Sn$_{3}$SiS$_{4}$Se$_{4}$, freestanding sheet | GGA-PBE (remark: doubtful: the cell and its end members may not have kept one structure) | enthalpy of mixing from the two-dimensional end members SiSSe and SnSSe of the same structure type 29.56 meV per atom